Simulation summary

[DFT-r2SCAN] Y2Zn2Te in R-3m: calculated Eg = 0.0 eV
[DFT-HSE06] SiSe (silicon monoselenide) in Cmc21: calculated Eg = 1.3 eV
[DFT-HSE06] SrCoRuO5 in C2/c: calculated Eg = 1.6 eV
[DFT-HSE06] MgHgSe2 in P-4m2: calculated Eg = 1.5 eV
[HSE06+D3] ZnInPS in R3m: calculated Eg = 1.8 eV
[DFT-HSE06] Na3SmBr6 in R3 (remark: 4f levels left out): calculated Eg = 5.5 eV
[DFT-HSE06] Ba3MoO6 in P21/c: calculated Eg = 3.5 eV
[DFT-HSE06] Y3SbO6 in R3: calculated Eg = 3.7 eV
[GW (G0W0@r²SCAN)] Sr3Ga2O6 in I4/mmm, start: r²SCAN: calculated Eg = 3.4 eV
[DFT-HSE06] Ba3Ga3N5 in C2/c: calculated Eg = 2.6 eV
[DFT-r2SCAN] orthorhombic TiNiSi in Pnma: calculated Eg = 0.0 eV
[DFT-HSE06] PdSi29N40 in P1: calculated Eg = 1.6 eV
[DFT-HSE06] Cu2ZnSiSe4 (copper zinc silicon selenide) in I-42m: calculated Eg = 1.6 eV; vs expt.: Cu2ZnSiSe4 (wurtz-stannite, Pmn21): band gap 2.2 eV (indirect, E parallel to c, extrapolated to 0 K)
[HSE06 with spin-orbit coupling] In5SnSb3Te in P1: calculated Eg = 0.1 eV
[r²SCANh] SrCa15Ge16N32 in I-4: calculated Eg = 4.1 eV
[DFT-r2SCAN] TiMoAs2 in Pmc21: calculated Eg = 0.0 eV